DFT results

- Si–O bond cleavage in Si(OH)$_3$-OSi(OH)$_3$ (a cluster model of SiO$_2$) by F⁻ in aqueous solution, plus 2 explicit H2O, etchant conc. 1 M, proceeding associatively: LC-ωPBE-D3(BJ)/SMD//B3LYP-D4 (remark: this method missed its lab check) ΔG‡ at 25 °C (maximum rise in G from the reactants or any prior minimum) 64.1 kJ mol⁻¹, per-bond log10 TST rate (rate in s⁻¹) for 1 M etchant at T = 25 °C 1.6
- H$_3$O⁺-assisted cleavage of the Si–O bond by H$_3$PO$_4$ in water for the SiF$_3$-OSi(OH)$_3$ cluster model of SiO$_2$, 3 further explicit waters, etchant at 1 mol/L, its parts already together, a second alternative to the lowest path found, associative path: PBE0-D3(BJ)/SMD//B3LYP-D4 (remark: this method missed its lab check) ΔG‡ at 25 °C (maximum rise in G from the reactants or any prior minimum) 57.9 kJ mol⁻¹
- the aqueous oxidation of the Ge-H bond of GeH3-H by H2O2, 3 further explicit waters, etchant at 1 mol/L, one-step oxidation: ωB97M-V/SMD//B3LYP-D4 (remark: this method missed its lab check; B3LYP-D4 and ωB97M-V disagree, so the saddle may be misplaced; probably too high, as this functional overestimates saddles with a long O-O bond; ωB97M-V's barriers for Ge and SiGe are far above those from measured etch rates) ΔG‡ at 25 °C (maximum rise in G from the reactants or any prior minimum) 170.2 kJ mol⁻¹, per-bond log10 TST rate (rate in s⁻¹) for 1 M etchant at T = 25 °C -17.0, log_10 of the per-bond second-order Eyring rate constant (M⁻¹ s⁻¹) at 25 °C in the dilute limit -17.0
- the aqueous cleavage of the Si-Si bond of Si(SiH3)2F-SiH3 (a cluster model of silicon) by HF, 3 further explicit waters, etchant at 1 mol/L, associative path: r2SCAN-D4/SMD//B3LYP-D4 (remark: this method missed its lab check; the vibrations don't confirm a saddle) ΔG‡ at 25 °C (maximum rise in G from the reactants or any prior minimum) 90.1 kJ mol⁻¹, per-bond log10 TST rate (rate in s⁻¹) for 1 M etchant at T = 25 °C -3.0
- aqueous cleavage of the Zn-O bond of Zn(OH)(H2O)2-OZn(OH)(H2O)2 (a cluster model of an oxide of In, Ga, Zn or Sn, such as IGZO or ITO) by two HF, 1 M pre-complexed etchant, +3 explicit H2O, new metal-ligand bond forms first: ωB97M-V/SMD//B3LYP-D4 (remark: this method missed its lab check; the metal has fewer neighbors than in many solids, so may react far more easily than its film; the metal may hold too few waters; ωB97M-V's barriers on metals are below measured ones; forms with a further bridge, which can be much lower, were left out) Gibbs energy of activation at 25 °C taken as the largest increase from the reactants or any preceding minimum on or off the reaction path 32.7 kJ mol⁻¹, log10 k (Eyring, per bond, k in s⁻¹, 25 °C, 1 M preassociated etchant) 7.1
- Si–N bond cleavage in Si(OH)$_3$-N(CH$_3$)$_2$ (a cluster model of SiCN) by HF$_2$⁻ in aqueous solution, plus 3 explicit H2O, etchant conc. 1 M, proceeding associatively: PBE0-D3(BJ)/SMD//B3LYP-D4 (remark: this method missed its lab check; ωB97M-V's Si-N barriers are far below those from measured etch rates) ΔG‡ at 25 °C (maximum rise in G from the reactants or any prior minimum) 34.4 kJ mol⁻¹, per-bond log10 TST rate (rate in s⁻¹) for 1 M etchant at T = 25 °C 6.8
- the aqueous oxidation of the Si-Si bond of Si(SiH3)(OH)F-SiH3 (a cluster model of silicon) by peracetic acid, 3 further explicit waters, etchant at 1 mol/L, multistep oxidation: ωB97M-V/SMD//B3LYP-D4 (remark: this method missed its lab check) ΔG‡ at 25 °C (maximum rise in G from the reactants or any prior minimum) 61.5 kJ mol⁻¹, per-bond log10 TST rate (rate in s⁻¹) for 1 M etchant at T = 25 °C 2.0, log_10 of the per-bond second-order Eyring rate constant (M⁻¹ s⁻¹) at 25 °C in the dilute limit 2.0
- Ga–N bond cleavage in Ga(OH)$_2$(H$_2$O)-NHGa(OH)$_2$(H$_2$O) (a cluster model of GaN) by HF$_2$⁻ in aqueous solution, with 3 extra explicit water molecules and 1 M etchant, route where the new group first attaches to the metal: PBE0-D3(BJ)/SMD//B3LYP-D4 (remark: this method missed its lab check; the metal has fewer neighbors than in many solids, so may react far more easily than its film; the metal may hold too few waters; ωB97M-V's barriers on metals are below measured ones; forms with a further bridge, which can be much lower, were left out) ΔG‡ at 25 °C (maximum rise in G from the reactants or any prior minimum) 56.1 kJ mol⁻¹, per-bond log10 TST rate (rate in s⁻¹) for 1 M etchant at T = 25 °C 3.0
- Ga–Sb bond cleavage in GaCl$_2$(H$_2$O)-SbH$_2$ (a cluster model of GaSb) by OH⁻ in aqueous solution, reactants plus 3 explicit H2O, etchant conc. 1 M, hydrolysis route: LC-ωPBE-D3(BJ)/SMD//B3LYP-D4 (remark: this method missed its lab check; the metal has fewer neighbors than in many solids, so may react far more easily than its film; the metal may hold too few waters; ωB97M-V's barriers on metals are below measured ones) ΔG‡ at 25 °C (maximum rise in G from the reactants or any prior minimum) 165.2 kJ mol⁻¹, per-bond log10 TST rate (rate in s⁻¹) for 1 M etchant at T = 25 °C -16.2
- the aqueous cleavage of the Si-O bond of Si(OSiH3)2F-OSiH3 (a cluster model of SiO2) by NH3, 3 further explicit waters, etchant at 1 mol/L, associative path: r2SCAN-D4/SMD//B3LYP-D4 (remark: this method missed its lab check) ΔG‡ at 25 °C (maximum rise in G from the reactants or any prior minimum) 67.0 kJ mol⁻¹, per-bond log10 TST rate (rate in s⁻¹) for 1 M etchant at T = 25 °C 1.0
- H3O⁺-assisted cleavage of the Nb–O bond by HF in water for the NbO(OH)2-ONbO(OH)2 cluster model of Nb2O5, 3 further explicit waters, etchant at 1 mol/L, its parts already together, a path on which the metal first binds the new group: LC-ωPBE-D3(BJ)/SMD//B3LYP-D4 (remark: this method missed its lab check; the metal has fewer neighbors than in many solids, so may react far more easily than its film; the metal may hold too few waters; ωB97M-V's barriers on metals are below measured ones; forms with a further bridge, which can be much lower, were left out) ΔG‡ at 25 °C (maximum rise in G from the reactants or any prior minimum) 31.7 kJ mol⁻¹, log10 k (Eyring, per bond, k in s⁻¹, 25 °C, 1 M preassociated etchant) 7.2
- HF$_2$⁻-induced Si–C bond scission in Si(OH)$_2$F–CH$_3$ (low-k OSG cluster model) in aqueous solution, microsolvated by 3 extra waters, 1 mol/L etchant, associative route, not the most favorable path found: DLPNO-CCSD(T)/CBS//B3LYP-D4 plus ωB97M-V/SMD solvation (remark: this method missed its lab check) ΔG‡ at 25 °C (maximum rise in G from the reactants or any prior minimum) 150.0 kJ mol⁻¹
- the aqueous cleavage of the Si-N bond of SiF3-NH2 (a cluster model of silicon nitride) by H3PO4, 3 further explicit waters, etchant at 1 mol/L, an alternative to the lowest path found, associative path: r2SCAN-D4/SMD//B3LYP-D4 (remark: this method missed its lab check; rough, as a constrained structure stands in for a saddle; ωB97M-V's Si-N barriers are far below those from measured etch rates) ΔG‡ at 25 °C (maximum rise in G from the reactants or any prior minimum) 77.3 kJ mol⁻¹
- the aqueous oxidation of the Si-Si bond of SiH2(SiH3)-SiH3 (a cluster model of silicon) by HOCl, 3 further explicit waters, etchant at 1 mol/L, one-step oxidation: r2SCAN-D4/SMD//B3LYP-D4 (remark: this method missed its lab check) ΔG‡ at 25 °C (maximum rise in G from the reactants or any prior minimum) 70.7 kJ mol⁻¹, per-bond log10 TST rate (rate in s⁻¹) for 1 M etchant at T = 25 °C 0.4
- hydrolysis of the Ge–S bond in the GeS$_2$ cluster model GeH$_2$(OH)-SGeH$_3$ by H2O in aqueous solution, alt. to lowest path found, direct mechanism with no adduct intermediate, pure H₂O, 3 additional explicit H₂O: PBE0-D3(BJ)/SMD//B3LYP-D4 (remark: this method missed its lab check) ΔG‡ at 25 °C (maximum rise in G from the reactants or any prior minimum) 95.8 kJ mol⁻¹
- Si–C bond cleavage in the SiC or SiCO cluster model Si(OH)$_3$-CH$_2$SiH$_3$ by NH$_2$O⁻ in aqueous solution, plus 3 explicit H2O, etchant conc. 1 M, proceeding associatively: ωB97M-V/C-PCM//B3LYP-D4 (remark: this method missed its lab check; B3LYP-D4 and ωB97M-V disagree, so the saddle may be misplaced) ΔG‡ at 25 °C (maximum rise in G from the reactants or any prior minimum) 125.0 kJ mol⁻¹, per-bond log10 TST rate (rate in s⁻¹) for 1 M etchant at T = 25 °C -9.1
- Ge–Si bond cleavage in GeH(OH)$_2$-SiH$_3$ (a cluster model of SiGe) by HF$_2$⁻ in aqueous solution, 3 additional explicit water molecules, 1 M etchant, direct pathway without adduct formation: ωB97M-V/SMD//B3LYP-D4 (remark: this method missed its lab check; ωB97M-V's barriers for Ge and SiGe are far above those from measured etch rates) ΔG‡ at 25 °C (maximum rise in G from the reactants or any prior minimum) 141.5 kJ mol⁻¹, per-bond log10 TST rate (rate in s⁻¹) for 1 M etchant at T = 25 °C -12.0, log_10 of the per-bond second-order Eyring rate constant (M⁻¹ s⁻¹) at 25 °C in the dilute limit -12.0
- aqueous cleavage of the Si-O bond of SiF-O at a corner of the cube Si8O12, whose other corners bear H (a cluster model of SiO2) by water, associative route in pure H₂O, 3 explicit waters in addition to the reactants: LC-ωPBE-D3(BJ)/SMD//B3LYP-D4 (remark: this method missed its lab check) ΔG‡ at 25 °C (maximum rise in G from the reactants or any prior minimum) 60.3 kJ mol⁻¹, log10 of the per-bond transition state theory rate in s⁻¹ at 25 °C in pure H2O 2.2
- the aqueous cleavage of the Si-O bond of Si(OH)3-OSO2OH (a cluster model of SiO2 in sulfuric acid) by water, 3 further explicit waters, in pure water, associative path: ωB97M-V/C-PCM//B3LYP-D4 (remark: this method missed its lab check) ΔG‡ at 25 °C (maximum rise in G from the reactants or any prior minimum) 33.7 kJ mol⁻¹, log10 of the per-bond transition state theory rate in s⁻¹ at 25 °C in pure H2O 6.9
- splitting of the silicon–hydrogen bond of Si(SiH$_3$)(OH)$_2$–H (a cluster mimicking silicon) by the F⁻ anion in water, plus 3 explicit H2O, etchant conc. 1 M, proceeding associatively: ωB97M-V/SMD//B3LYP-D4 (remark: this method missed its lab check) ΔG‡ at 25 °C (maximum rise in G from the reactants or any prior minimum) 68.2 kJ mol⁻¹, per-bond log10 TST rate (rate in s⁻¹) for 1 M etchant at T = 25 °C 0.8, log_10 of the per-bond second-order Eyring rate constant (M⁻¹ s⁻¹) at 25 °C in the dilute limit 0.8
- Si–Ge bond cleavage in Si(OH)$_3$-GeH$_3$ (a cluster model of SiGe) by OH⁻ in aqueous solution, plus 3 explicit H2O, etchant conc. 1 M, proceeding associatively: r2SCAN-D4/SMD//B3LYP-D4 (remark: this method missed its lab check; ωB97M-V's barriers for Ge and SiGe are far above those from measured etch rates) ΔG‡ at 25 °C (maximum rise in G from the reactants or any prior minimum) 54.9 kJ mol⁻¹, per-bond log10 TST rate (rate in s⁻¹) for 1 M etchant at T = 25 °C 3.2
- aqueous oxidation of the Si-Si bond of SiH2-SiH2 in the ring SiH2(SiH2)3 (a cluster model of amorphous silicon) by HO2⁻, 3 further explicit waters, etchant at 1 mol/L, a second alternative to the lowest path found, multistep oxidation: ωB97M-V/C-PCM//B3LYP-D4 (remark: this method missed its lab check) ΔG‡ at 25 °C (maximum rise in G from the reactants or any prior minimum) 50.5 kJ mol⁻¹
- the aqueous cleavage of the Si-N bond of Si(NH2)3-NH2 (a cluster model of silicon nitride) by H2PO4⁻, 3 further explicit waters, etchant at 1 mol/L, an alternative to the lowest path found, associative path: ωB97M-V/SMD//B3LYP-D4 (remark: this method missed its lab check; ωB97M-V's Si-N barriers are far below those from measured etch rates) ΔG‡ at 25 °C (maximum rise in G from the reactants or any prior minimum) 31.1 kJ mol⁻¹
- aqueous-phase Si–Cl scission of Si(OH)$_3$-Cl by the HF$_2$⁻ ion, 3 additional explicit H₂O, etchant at 1 mol L⁻¹, alternative pathway (direct, no adduct) rather than the lowest found: r2SCAN-D4/SMD//B3LYP-D4 (remark: this method missed its lab check) ΔG‡ at 25 °C (maximum rise in G from the reactants or any prior minimum) 35.8 kJ mol⁻¹